Simulation summary

compound & case & theory & remark & hop distance over the barrier [Å] & maximum net host-atom displacement Δr_max for the jump [Å] & energy barrier for that single jump from its higher-energy side at coarser settings [eV] & diffusion barrier of that individual hop from its more stable site, with coarser settings [eV] \\
\hline
densified non-crystalline SiO2 & one CO2 molecule, at the limiting constriction of one model cell, a ring with 10 Si and 10 O, centered 1.97 Å from the closest atom of the gas-free glass, tightest contact O–O at 2.47 Å & r2SCAN+rVV10 & the glass is a bond-switching model & 1.5 & 0.6 & 0.22 & 0.45 \\
phosphosilicate glass with one P to eight Si (modelled as Si32P4O74) & one N2 molecule, at one cell's bottleneck, in a ring of 11 Si, 1 P and 12 O atoms, centred 2.09 Å from the nearest atom of the undisturbed glass, closest contact N to O 2.52 Å & r2SCAN+rVV10 & the glass is a bond-switching model & 8.4 & 0.1 & 1.11 & 1.15 \\
OSG network (SiCOH) of composition Si32C16O48H32 whose bridging units are 25% CH2 & one CO molecule, bottleneck of a single cell, ring of 7 Si + 1 C + 6 O, center 2.02 Å from nearest unperturbed host atom, min. contact O–H 2.13 Å & r2SCAN+rVV10 & the glass is a bond-switching model & 5.2 & 1.4 & 0.89 & 1.29 \\
non-crystalline silicon oxycarbide containing 9 atom % C but no H (simulation cell Si42C10O64) & one Kr atom, single-cell bottleneck in a ring containing 12 silicon, 1 carbon and 11 oxygen atoms, center-to-nearest-atom distance 2.78 Å in the pristine glass, closest approach 2.90 Å between Kr and O & r2SCAN+rVV10 & the glass is a bond-switching model & 6.2 & 0.0 & 0.36 & 0.40 \\
hydrogenated amorphous SiC with 42 atomic percent hydrogen (simulated as Si40C44H60) & one H2 molecule, at the limiting aperture of a single model cell, centered 1.78 Å from the closest atom of the undeformed glass, with a nearest contact of 1.68 Å from diffusant H to network H & r2SCAN+rVV10 & the glass is a bond-switching model & 3.9 & 0.1 & 0.42 & 0.48 \\
organosilicate glass (SiCOH) with CH3/Si = 1/3 (Si30C10O55H30 model) & one triplet O2 molecule, permeation bottleneck of one glass cell, within a ring comprising 8 silicon and 8 oxygen atoms, nearest atom of the undisturbed matrix 1.38 Å from the centre, shortest contact 2.36 Å, O to H & r2SCAN+rVV10 & the glass is a bond-switching model; the search can miss sites where the gas takes an electron or reacts & 8.7 & 0.9 & 0.52 & 0.62 \\
amorphous SiBCN with 8 at.% H (Si28B24N54C8H10 model) & one CO molecule, at the bottleneck window of one cell, a ring made up of 3 Si, 4 B, 1 C and 6 N, centered 1.56 Å from the nearest atom of the guest-free glass, shortest contact r(O···H) = 1.86 Å & r2SCAN+rVV10 & the glass is a bond-switching model; for the intact gas, which may also react with the glass & 4.8 & 0.8 & 0.20 & 2.09 \\
porous organosilicate glass (SiCOH) with a CH3:Si ratio of 2:3 (Si27C18O45H54 model) & one H2 molecule, at the limiting aperture of a single model cell, centered 2.56 Å from the closest atom of the undeformed glass, with a nearest contact of 2.64 Å from diffusant H to network H & r2SCAN+rVV10 & the glass is a bond-switching model & 2.7 & 0.1 & 0.02 & 0.03 \\